Simulation summary

TaMo3Se8 (space group #6), As-for-Se substitution (site 7 of 8), x_As = 12.5% by HSE06+D3(BJ) (remark: doubtful: the average over energy may be far from the value at the Fermi level itself, and can even change the other way) => N(E) within ~0.4 eV of EF 0.245 states/eV per atom
TiRuSi (space group #62), (100) slab, 12.1 Å thick by LDA (remark: doubtful: it includes the strain energy of another functional's geometry) => surface formation energy 2.8 J/m²
Ba2PtInO6 (space group #225) by LDA => N(E) within ~0.4 eV of EF 0.561 states/eV per atom
reidite (ZrSiO4) (space group I41/a), In substituting for Si, 1 in 10 by r2SCAN+D3(BJ) (remark: doubtful: it includes the strain energy of another functional's geometry) => substitution energy 6.7 eV
tantalum disulfide (TaS2), Bi-for-S substitution in a sheet, 1 out of 24 by LDA (remark: doubtful: it includes the strain energy of another functional's geometry) => substitution energy 2.6 eV
TaNbCo (space group #69), (110) slab, 6.4 Å thick by SOGGA (remark: doubtful: it includes the strain energy of another functional's geometry) => surface formation energy 3.1 J/m²
ZrIr3B4 (space group #176) by GGA-PBEsol => N(E) within ~0.4 eV of EF 0.276 states/eV per atom
RhCo5Pt2 (space group #139) by GGA-PBEsol => lattice parameter a 5.205 Å, lattice parameter c 7.193 Å
RhAu3Cu4 (space group C2/m) by HSE (remark: doubtful: it includes the strain energy of another functional's geometry) => formation enthalpy -0.1 eV atom⁻¹
Mg4Zn3 (space group #176), (0001) slab, 9.2 Å thick by HSE => N(E) within ~0.2 eV of EF 0.301 states/eV per atom
ordered Al0.75Ga0.25P0.75Sb0.25 (space group #38) by r²SCAN => mean atomic volume 22 Å³ per atom
LaAgSeTe (space group #166), (11-20) slab, 9.5 Å thick by HSE => conduction band minimum below the vacuum level 2.7 eV
Y2IrIn (space group P4/mmm), (110) surface, 9.7 Å film by r2SCAN+SOC => N(E) within ~0.2 eV of EF 0.640 states/eV per atom
Y3Zr3TaN8 (space group R-3m) by r2SCAN+rVV10+SOC => N(E) within ~0.4 eV of EF 0.175 states/eV per atom
Nb4WMo5 (space group P4/mmm), (110) surface, 9.0 Å film by vdW-DF3-opt2 (remark: doubtful) => N(E) within ~0.2 eV of EF 0.811 states/eV per atom
WC-type niobium nitride, La-for-Nb substitution, 1 out of 18 by r²SCAN => lattice parameter a 2.987 Å, lattice parameter c 2.897 Å, mean dopant-site bond length (CN = 6) 2.413 Å, atomic volume change ΔΩ/Ω0 3.030 %
BaCdOPo (space group P63mc), (11-20) surface, 8.9 Å film by r2SCAN+D4 => IP 4.7 eV
Mn5Ge (space group #65) by MACE-MPA-0 (machine-learned potential) (remark: doubtful: it relaxed to a cell whose proportions differ from the given one's by over 8%; without LO-TO splitting) => highest phonon wavenumber at q = 0 (without LO–TO splitting) 228 1/cm
In3GaSe4 (space group Cm), sheet, 1 layer by r2SCAN+rVV10 (remark: doubtful) => IP 6.1 eV
CaPtGe (space group #14), (001) slab, 3.5 Å thick by HISS => calculated E_gap 0.0 eV
plutonium oxybromide (PuOBr) (space group #129), (100) slab, 8.1 Å thick by HSE => IP 4.9 eV
chalcopyrite-type CuPN2, Nb-for-Cu substitution, 1 out of 10 by r²SCAN => lattice parameter a 4.510 Å, lattice parameter c 7.684 Å, mean dopant-site bond length (CN = 4) 2.213 Å, atomic volume change ΔΩ/Ω0 2.116 %
Sc2Pd2Ag (space group #127), neutral vacancy on the Sc sublattice, 30-atom host supercell by optB88-vdW => N(E) within ~0.4 eV of EF 0.601 states/eV per atom
ScPdAuAg (space group #119), neutral antisite Au on the Sc sublattice, 32-atom host supercell by r²SCAN => N(E) within ~0.4 eV of EF 0.406 states/eV per atom